Calculated properties

Si(100)-(2×1) surface made up of H–Si–Si–NH2 dimers with all NH2 groups on one side of the row, band of the rock of NH2 bonded to Hf and Si (one mode per cell) at the reacting site after the step N-H* + HfCl4 → N-HfCl3* + HCl, 1.2 nm² supercell / r2SCAN+rVV10 (remark: the product may have lower forms) / harmonic wavenumber: 576 cm-1 / harmonic wavenumber with D in place of H: 480 cm-1
quartz (SiO2) (P3_221, No. 154), C_i, charge -1, C1 symmetry, local vibrational mode: the highest of 2, mainly a stretch of O-C / PBEsol at r2SCAN's lattice (remark: its lab check passed, but had no case like this) / harmonic wavenumber: 1315 cm-1